Computed values

Ni4AuCuSn2 (space group R-3m), neutral V_Ni center (next to 1 Au, 3 Cu, 6 Ni and 4 Sn), 32-atom simulation cell by r2SCAN → density of states N(E) averaged over approximately EF ± 0.4 eV 0.495 states/eV per atom